{"compound": "gaseous Fe(iPr-amd)2", "system": "name: bis(N,N'-diisopropylacetamidinato)iron", "method": "ωB97M-V//ωB97X-D3(BJ)", "Fe(3d) character of the hole left by vertical ionisation [%]": 88, "Fe(4s) character of the hole left by vertical ionisation [%]": 8, "√⟨r²⟩ of the orbital emptied upon vertical ionization [Å]": 1.1}